When a •C≡Si3 center with F added close to the SiO₂/4H-SiC{0001} interface of model 3 (0.9 Å into the 4H-SiC from interface 2, the C face, (000-1), of 4H-SiC against SiO2) is calculated with r2SCAN (remark: one site in one model; one charge is only metastable; a lower structure may be missing; a nearby site is lower; a lower state of another sort isn't counted; the same calculation in HSE06 missed its lab check), the 0/-1 trap level above the valence band edge of 4H-SiC is 2.70 eV.